Simulation summary

- Ba2TiSnO6 [P4/mmm, No. 123]: rigid-ion Morse (force field) mean atomic volume 13.4 A^3/atom
- PbTiO2Te [P4/mmm]: DFT-PBE mean atomic volume 19.0 A^3/atom
- Cd2AsI [P3m1, No. 156]: AM05 (remark: without LO-TO splitting) highest phonon wavenumber at q = 0 (without LO–TO splitting) 212 cm-1
- Ta3CN2 [C2/m], -0.5% uniaxial strain along [100]: DFT-PBEsol electronic density of states near the Fermi level (within about 0.4 eV) 0.372 states/eV per atom, energy relative to the unstrained structure 0.355 meV atom⁻¹, uniaxial stress (tension positive) -1.941 GPa